Computed values

monoclinic (P21/c) ZrO2 with Ge on 6.25% of the cation sites (clamped to the polar phase's (001) plane at 0% biaxial strain, in its own lowest orientation, one quasi-random Zr30Ge2O64 cell) was studied in r2SCAN+rVV10, where its mean Born effective charge of Ge equals 4.48 e, its mean Born effective charge of Zr equals 5.28 e and its mean Born effective charge of O equals -2.62 e.

Within r2SCAN+rVV10, Ge-doped polar orthorhombic Hf0.5Zr0.5O2 (Pca2₁) with Ge on 6.25% of cation sites ((111)-oriented film at +1% biaxial strain, single Hf15Zr15Ge2O64 special quasirandom structure) is found to have a mean Born effective charge of Ge of 4.43 e, a mean Born effective charge of Hf of 5.24 e, a mean Born effective charge of Zr of 5.31 e and a mean Born effective charge of O of -2.61 e.